{"formula": "PbCdSTe", "sg": "P3m1", "xc": "SCAN", "reciprocal of the direction-averaged inverse hole effective mass [m₀]": 0.428}
{"formula": "baddeleyite-type TiO2", "sg": "P21/c", "case": "+3% shear strain between [100] and [010]", "xc": "mBEEF", "elastic strain energy [meV/atom]": 3.030, "stress in shear [GPa]": 3.374}